Calculations on a substrate-free SnO2 film (tetragonal rutile, P42/mnm) with (110) orientation and 4 layers of cations (in-plane lattice relaxed, with areas as cut, bare) with r2SCAN+rVV10 (remark: not checked against measurements) yield an average bond length of 2-fold coordinated surface O of 1.97 angstrom, an average Bader charge on surface O atoms bonded to 2 cations of -1.20 e, an average bond length of 3-fold coordinated surface O of 2.07 angstrom and an average Bader charge on surface O atoms bonded to 3 cations of -1.26 e. With HSE06 hybrid DFT, we obtain for B on C's site next to a vacancy of C in 4H-SiC (P63mc) (4H polytype, charge 0, spin 1/2, on the quasi-cubic site of C and the quasi-cubic site of C, about C1 symmetry, nucleus: Si with 3 C at 1.87 to 1.92 Å, 3.21 Å from the atom with the most spin) (remark: the isotropic part lacks core polarization) a weakest principal silicon-29 hyperfine coupling of -156 MHz, an intermediate-magnitude principal value of the ²⁹Si hyperfine tensor of -158 MHz and a silicon-29 hyperfine interaction along the principal axis of strongest coupling of -217 MHz. With ωB97M-V//r2SCAN+rVV10, we obtain for the reaction O-H* + Hf(OtBu)4 → O-Hf(OtBu)3* + tBuOH (first ligand exchange) on α-phase Al2O3(0001) surface after hydroxylation, with an areal density of bridging OH of 15.3 nm⁻² (1.37 nm² cell) (remark: r2SCAN+rVV10 missed its lab check on barriers) a maximum uphill energy along the full pathway through desorption, from any state to any later one of 0.54 eV. Calculations on the reaction O-[C4H12NSi]* + HfCpCl3 → O-Hf(C5H5)Cl2* + [C4H12NSi]Cl (HfCpCl3 = trichloro(cyclopentadienyl)hafnium) at a full inhibitor layer of bis(dimethylamino)dimethylsilane (bound by SiMe2(NMe2)2 + H* → SiC4H12N* + C2H7N; 2.1 per nm²), less one molecule per cell, on amorphous SiO2 surface with an OH density of 4.1 nm⁻² (1.45 nm² cell) with r2SCAN+rVV10 (remark: one patch of a glass that a learned potential made; the reference layer relaxed to a lower form; the slab has a lower form) yield a transition-state Bader charge of the reacting O atom of -1.58 e, a transition-state Bader charge of the reacting Si atom of 2.94 e, a transition-state Bader charge of the reacting Hf atom of 2.41 e and a transition-state Bader charge of the reacting Cl atom of -0.71 e. Calculations on an N atom (in C3H3N2; bonded to H and 2 C) of reacted imidazole (split into C3H3N2 (on Mo) and H (on Mo)) on Mo(110), with half a layer of O in threefold hollows (2×1) (coverage 0.89 per nm²) with PBEsol ΔSCF on r2SCAN+rVV10 geometries (remark: not checked against measurements; other products may be lower) yield a core-level N 1s binding-energy shift (relative to N bonded to H and 2 C in gaseous imidazole, after adding the adsorbate-free surface's work function) of -1.45 eV. Calculations on a Pca2_1 HfO2 (011) slab in vacuum (8 cation layers) (polar axis c, at -3% biaxial strain, with 1 × (OH⁻ added on the positive face and H⁺ added on the negative face) per 35 Å² cell) with HSE06 on r2SCAN+rVV10 geometries (remark: not checked against measurements) yield a parent-crystal energy at the film's strain, referenced to the bulk monoclinic P21/c phase at zero strain of 155.9 meV per cation. With HSE06 hybrid DFT, we obtain for the O-Y pair (O_N–Y_Al) in wurtzite aluminum nitride (P63mc) (in its lowest form at each charge) (remark: not checked against measurements) a formation enthalpy change ΔHf of the defect (q = +1, EF = E_VBM) at -1.5% hydrostatic volumetric strain of 216 meV, a formation enthalpy change ΔHf of the defect (q = +1, EF = E_VBM) at +1.5% hydrostatic volumetric strain of -210 meV, a formation energy at -2% (001) biaxial strain relative to the unstrained crystal, charge state +1, Fermi level at the valence band maximum of 364 meV, a formation energy at +2% (001) biaxial strain relative to the unstrained crystal, charge state +1, Fermi level at the valence band maximum of -378 meV, an E_form(ε = -1%) − E_form(ε = 0), uniaxial σ ∥ [100], q = +1, EF = EV, lowest-energy orientation of 29 meV and an E_form(ε = +1%) − E_form(ε = 0), uniaxial σ ∥ [100], q = +1, EF = EV, lowest-energy orientation of -81 meV. With r2SCAN+rVV10, we obtain for the band of the twist of CH2 bonded to C and Si (mixed with the rock of CH3 bonded to C; the higher in wavenumber of 2 such; one mode per cell) at the reacting site after the step N-H* + Si(nPr)Cl3 → N-Si(nPr)Cl2* + HCl on β-Si3N4(0001) functionalized with NH2 at 6.0/nm² and NH at 6.0/nm² (1.5 nm² cell) (remark: not checked against measurements; the product may have lower forms) an IR band intensity per simulation cell (electric field along the surface normal) of 2.2 km/mol.